HSE12s predicts that the Zr-W-Al compound Zr2WAl2 in #127 (at the lattice parameters of Zr2WSi2) has a calculated band gap of 0.00 eV.
EAM (force field) predicts that the Pt-Cu-Al compound Pt4Cu3Al in #139 (remark: doubtful: it relaxed to a cell whose proportions differ from the given one's by over 8%) has a volume of 13.4 Å³/atom.